- tetragonal CdAs₂ [I4₁22], uniaxial strain ε = -1.5% along [110]: PET-OMat-S (machine-learned potential) energy relative to the unstrained structure 0.832 meV/atom, tension-positive uniaxial stress -0.675 GPa
- MgNaAgSnS4 [I-4], +2.4% uniaxial strain along [001]: r²SCAN energy relative to the unstrained structure 0.831 meV/atom, tension-positive uniaxial stress 0.471 GPa
- monoclinic Ba₂Sn₃O₈ [C2/m], (001) biaxial strain, ε = +1.5%: vdW-DF3-opt1 energy relative to the unstrained structure 2.540 meV/atom, mean in-plane stress (negative in compression) 1.763 GPa
- trigonal SrCaNI [P3̄m1], (0001)-plane biaxial strain: -1.5%, cell clamped out of plane: vdW-DF-cx energy relative to the unstrained structure 4.894 meV/atom, mean in-plane stress (negative in compression) -2.145 GPa
- YSc2InN4 [I-4m2], -2.4% biaxial strain in the (001) plane, other dimensions held: r²SCAN energy relative to the unstrained structure 22.93 meV/atom, mean in-plane stress (negative in compression) -12.53 GPa
- trigonal CsKNaSb [P3̄m1], uniaxial strain ε = -1.5% along [112̄0]: PBEsol energy relative to the unstrained structure 0.694 meV/atom, tension-positive uniaxial stress -0.374 GPa
- rhombohedral GeSb₂S₂Te₂ [R3m], +3.6% shear deformation between [112̄0] and [0001]: r2SCAN+rVV10 energy relative to the unstrained structure 2.318 meV/atom, shear stress τ 0.727 GPa
- monoclinic Ag₂CO₃, (010) biaxial strain, ε = +0.75%: PBEsol energy relative to the unstrained structure 0.386 meV/atom, mean in-plane stress (negative in compression) 0.664 GPa
- 3R-WS₂ [R3m], (0001) biaxial strain, ε = +2.4%: PET-MAD-S 1.6+D3(BJ) (machine-learned potential) energy relative to the unstrained structure 20.36 meV/atom, mean in-plane stress (negative in compression) 7.575 GPa
- trigonal AlSiCN [P3m1], uniaxial strain ε = -0.8% along [112̄0]: LDA energy relative to the unstrained structure 0.847 meV/atom, tension-positive uniaxial stress -3.335 GPa
- orthorhombic ordered Mg₀.₅Zn₀.₅O [Pmn2₁], (001) biaxial strain, ε = -0.8%: optPBE-vdW energy relative to the unstrained structure 0.730 meV/atom, mean in-plane stress (negative in compression) -1.070 GPa
- orthorhombic ordered In₀.₂Ga₀.₂Al₀.₆P [Imm2], (001) biaxial strain, ε = +1%: r²SCAN energy relative to the unstrained structure 1.716 meV/atom, mean in-plane stress (negative in compression) 1.268 GPa
- AlN, (112̄0) biaxial strain, ε = -0.8%: MEAM (force field) energy relative to the unstrained structure 1.104 meV/atom, mean in-plane stress (negative in compression) -1.766 GPa
- monoclinic InGa₂BSb₄ [Pm], (001) biaxial strain, ε = +1%: MACE-MPA-0 (machine-learned potential) energy relative to the unstrained structure 1.539 meV/atom, mean in-plane stress (negative in compression) 0.869 GPa
- orthorhombic Ag₂HgGeSe₂Te₂ [Fmm2], uniaxial strain ε = +1.5% along [100]: LDA energy relative to the unstrained structure 0.697 meV/atom, tension-positive uniaxial stress 0.529 GPa
- 1T-SnS₂, +4.5% shear deformation between [112̄0] and [11̄00]: vdW-DF-C09 energy relative to the unstrained structure 6.523 meV/atom, shear stress τ 2.087 GPa
- trigonal Mg₂H₂O₃ [P3̄m1], [112̄0] axis strained by -3%, remaining dimensions unchanged: rVV10 energy relative to the unstrained structure 5.707 meV/atom, tension-positive uniaxial stress -6.751 GPa
- orthorhombic SrHfO₃ [Cmcm], (001)-plane biaxial strain: +3%, cell clamped out of plane: optB88-vdW energy relative to the unstrained structure 24.00 meV/atom, mean in-plane stress (negative in compression) 8.689 GPa
- orthorhombic Sn₂Si₂CGe₃ [Amm2], uniaxial strain ε = -1.5% along [001]: HSE06 energy relative to the unstrained structure 1.513 meV/atom, tension-positive uniaxial stress -1.502 GPa
- rhombohedral Sb₂Se₂Te [R3̄m], +4.5% shear deformation between [112̄0] and [0001]: r2SCAN+rVV10 energy relative to the unstrained structure 3.945 meV/atom, shear stress τ 0.940 GPa
- kesterite-type Cu₂ZnSnS₄, (001) biaxial strain, ε = -1.2%: BEEF-vdW energy relative to the unstrained structure 1.535 meV/atom, mean in-plane stress (negative in compression) -0.929 GPa
- Ga5Al2P3Sb4 [R3m], +1.5% biaxial strain in the (0001) plane: HSE12s+SOC energy relative to the unstrained structure 5.043 meV/atom, mean in-plane stress (negative in compression) 2.095 GPa
- Mg4STe3 [Cm], +2% biaxial strain in the (001) plane, other dimensions held: r²SCAN energy relative to the unstrained structure 6.852 meV/atom, mean in-plane stress (negative in compression) 1.722 GPa
- tetragonal MnRe₃Ga₄Si₄ [I4mm], [110] axis strained by +3%, remaining dimensions unchanged: PET-MAD-S 1.6 (machine-learned potential) energy relative to the unstrained structure 11.99 meV/atom, tension-positive uniaxial stress 9.470 GPa
- marcasite-type RuAs₂ [Pnnm], uniaxial strain ε = +3% along [001]: PET-OMat-S+D3(BJ) (machine-learned potential) energy relative to the unstrained structure 9.120 meV/atom, tension-positive uniaxial stress 5.634 GPa
- rhombohedral MgSnBr₆ [R3̄], (0001) biaxial strain, ε = +1.5%: SevenNet-0 (machine-learned potential) energy relative to the unstrained structure 1.275 meV/atom, mean in-plane stress (negative in compression) 0.415 GPa
- Hf3TiIr4 [Imm2], -1.5% biaxial strain in the (100) plane, other dimensions held: MACE-MPA-0 (machine-learned potential) energy relative to the unstrained structure 11.24 meV/atom, mean in-plane stress (negative in compression) -7.367 GPa
- chalcopyrite CuGaS₂, uniaxial strain ε = -2% along [110]: PBEsol energy relative to the unstrained structure 2.441 meV/atom, tension-positive uniaxial stress -2.137 GPa
- monoclinic Au₂HgSiS₃Te [Cm], (001)-plane biaxial strain: +2.25%, cell clamped out of plane: r²SCAN energy relative to the unstrained structure 4.176 meV/atom, mean in-plane stress (negative in compression) 1.067 GPa
- monoclinic YWN₃ [Pm], (001)-plane biaxial strain: +2.4%, cell clamped out of plane: PBEsol energy relative to the unstrained structure 15.98 meV/atom, mean in-plane stress (negative in compression) 6.805 GPa
- cinnabar (HgS) [P3₂21], (112̄0) biaxial strain, ε = +0.8%: LDA energy relative to the unstrained structure 0.590 meV/atom, mean in-plane stress (negative in compression) 0.522 GPa
- stannite Cu2HgSnSe4 [I-42m], +4.5% shear strain between [001] and [110]: r²SCAN energy relative to the unstrained structure 4.617 meV/atom, shear stress τ 1.340 GPa